Simulation summary

Compound & Space group & System & Functional & Electron affinity [eV] \\
\hline
trigonal magnesium lead selenide (MgPb2Se3) & P-3m1 & (10-10) face, 7.2 Å slab & r2SCAN & 3.63 \\